## ordered Cd0.8Zn0.2Se (#160)
r²SCAN results
calculated direct band gap: 1.06 eV

## AlV2O4 (Fd-3m)
r²SCAN results
B_0: 216 GPa

## Y3PdSn3 (#12)
r²SCAN results
mean atomic volume: 25.3 Å3/atom

## K2Hf2O5 (Pnna), (011) surface
r²SCAN results
γ_surf: 0.80 J m⁻²

## Ag2HgGeSe4 (#121)
r²SCAN results
G-modulus: 13 GPa
modulus of elasticity in tension: 36 GPa

## BaCr2O4 (Pmmn)
HSE results
max. atomic moment: 2.44 Bohr magnetons
spontaneous magnetization: 0.00 T
lowest energy among non-FM spin configurations, referenced to FM: -26 meV per magnetic atom

## YScO3 (Pnma)
HSE results
ΔH_f: -3.70 eV/atom

## ordered Hg0.2Cd0.8Te (#160)
r2SCAN+rVV10 results
ΔH_f: -0.44 eV/atom

## molybdenum sulfoselenide (MoSeS) (#164)
the RPA on parting layers (on PBEsol's orbitals, with r2SCAN+D4's spacing and relaxation) results
E_exf (RPA): 21.0 meV/Å^2

## Ti4SiN2 (#194)
r²SCAN results
calculated density: 4.78 g/cc
signed distance to the hull of all other phases (positive above): 106 meV atom⁻¹
energy of cohesion: 6.09 eV/atom
DOS at E_F: 0.54 per eV per atom

## ZrTi2O (021) surface (#65)
r2SCAN+rVV10 results
γ_surf: 2.22 J m⁻²

## β-dirubidium carbonate (001) surface
r²SCAN results
γ_surf: 0.29 J m⁻²

## Ca4RhZn3 (Pmm2)
r²SCAN results
B_0: 38 GPa

## Zr4CN3 (#166), H_i
r²SCAN results
H binding energy (one added atom): -1.33 eV
volume occupied by a single inserted H atom: 2.3 Å³
net cell magnetic moment change ΔM for one added H atom: 0.00 Bohr magnetons

## Mn3Pd12Ga (#123)
r²SCAN results
calculated density: 10.59 g/cc
signed distance to the hull of all other phases (positive above): 17 meV atom⁻¹
energy of cohesion: 4.24 eV/atom
DOS at E_F: 0.87 per eV per atom

## Mg16FeCo15Ge16 (#121)
r²SCAN results
calculated bandgap energy: 0.00 eV

## Mg2SCl2 (#164)
r²SCAN results
magnetic moment per atom: 0.00 μ_B/atom

## AgV2Se4 (#156)
r2SCAN+rVV10 results
magnetic moment per atom: 0.00 μ_B/atom

## C14 Laves phase NbFe2
r²SCAN results
magnetic moment per atom: 1.48 μ_B/atom

## AgCuCdSiS4 (#7)
r2SCAN+rVV10 results
ΔH_f: -0.60 eV/atom

## BaAs2Se4 (#14)
r2SCAN+rVV10 results
calculated density: 5.19 g/cc
signed distance to the hull of all other phases (positive above): 14 meV atom⁻¹
energy of cohesion: 3.56 eV/atom

## TaS5 (010) surface (#11)
r2SCAN+rVV10 results
γ_surf: 0.31 J m⁻²

## Sr4CuFe3O12 (#229), ion: O, by: vacancy, directions: 1
a learned potential (on structures that it relaxed and DFT didn't) results
diffusion barrier of oxygen vacancies along the easiest route, computed with a machine-learning force field (MLFF): 0.55 eV

## Zr18H (#166)
r²SCAN results
mean atomic volume: 22.3 Å3/atom

## PbGa4O7 (#15), element: Li
r²SCAN results
calculated band gap after filling with lithium: 1.86 eV

## ZnAlON (#26)
r2SCANh results
calculated direct band gap: 3.73 eV
calculated density: 4.64 g/cc
signed distance to the hull of all other phases (positive above): -10 meV atom⁻¹

## thorium oxide sulfide (ThOS) (#129)
DD-RSH-CAM with spin-orbit coupling results
calculated bandgap difference (lowest direct − fundamental, DD-RSH-CAM): 0.00 eV

## Ca2RuSi2 (#12)
r²SCAN results
B_0: 65 GPa

## Nb7Zn6 (11-20) surface (#166)
r²SCAN results
γ_surf: 2.17 J m⁻²

## Ru3Os (0001) surface (#194)
r²SCAN results
workfunction: 5.14 eV

## Bi4As2S3 (#164)
an optimally tuned hybrid (PBE-based) results
optimally tuned α_SR: 17.4 %
spread of the WF selected for tuning: 6.66 Å²

## Cu4GeP8 (#88)
r2SCAN+rVV10 results
ΔH_f: -0.15 eV/atom